| Compound | Symmetry | Theory | Result |
|---|---|---|---|
| Cu2SiTe3 | Cc | the study of doping limits (r²SCAN, against HSE06's band edges) | CBM energy minus n-type Fermi-level pinning energy 0.51 eV; p-type pinning energy relative to the VBM -0.70 eV; lesser of the p-type doping limit above E_V and the n-type doping limit below E_C -0.70 eV |
| SnGa₂Te | #122 | the study of doping limits (r²SCAN, against HSE06's band edges) | CBM energy minus n-type Fermi-level pinning energy 0.052 eV; p-type pinning energy relative to the VBM -0.13 eV |
| InCuLa₂S₅ | #62 | the study of doping limits (r²SCAN, against HSE06's band edges) | CBM energy minus n-type Fermi-level pinning energy 0.357 eV; p-type pinning energy relative to the VBM 0.08 eV |
| La2N2S | C2/c | the study of doping limits (r²SCAN+rVV10, against HSE06's band edges) | CBM energy minus n-type Fermi-level pinning energy 0.09 eV; p-type pinning energy relative to the VBM 0.05 eV |